Simulation summary

Task: estimate the HSE06 (relaxed in HSE06) result for low-density a-InGaZnO$_4$ (5.53 g/cm³) with interstitial O (site hosting a peroxo group at defect charge 0, one O bound to two In (2.29, 2.29 Å) and the other to three In (2.12, 2.22, 2.31 Å)) (remark: a learned potential made the glass; not checked against measurements, and a related check on crystals missed; one site in one model; a lower form exists).
Answer: E$_c$ − ε(2-/-) 1.42 eV, ε(2-/0) − E$_v$ 1.18 eV and ε(2-/-) − E$_v$ 1.00 eV